Simulation summary

[GGA-PBEsol] Zn2SnGeN4 [Pc, No. 7]: electron effective mass m* = 0.11 m_e
[PBEsol+SOC] NaLiSeO4 [I-4, No. 82], nitrogen at the oxygen position (N_O), 25% N: net spin magnetisation per cell = 1 μB, largest atomic spin magnetic moment = 0.548 μB, maximum absolute m_orb over all atomic sites = 0.002 μB
[HSE] Ca3PtZn8 [R-3m, No. 166], indium at the zinc position (In_Zn) (6-fold site), 1 in 32: ΔE_sub = 0.11 eV
[r2SCAN+SOC] Mg3Pt12Ag [P4/mmm, No. 123], zinc at the magnesium position (Zn_Mg) (site 1 of 2), 1 in 6: ΔE_sub = 1.02 eV
[PET-MAD-S 1.6 (machine-learned potential)] Mg5VRh6 [Cmmm, No. 65]: mean atomic volume = 14.4 Å³/atom
[r2SCAN+rVV10] In4AlP3Sb2 [I-4m2, No. 119], gallium at the indium position (Ga_In) (next to 4 P), 1 in 12: ΔE_sub = -0.05 eV
[GGA-PBEsol] Fe12Ga3Ge [Imm2, No. 44]: electronic density of states near the Fermi level (within about 0.4 eV) = 0.784 states/eV per atom, spin polarization near the Fermi level = -8.72 %, largest atomic spin magnetic moment = 2.164 μB, Fe3Ge–Fe3Ga mixing energy (P63/mmc endmembers as reference) = -4.948 meV atom⁻¹
[r2SCAN+SOC] IrIn3 [Pnma, No. 62], (110) facet, 5.5 Å film: electronic density of states near the Fermi level (within about 0.2 eV) = 0.379 states/eV per atom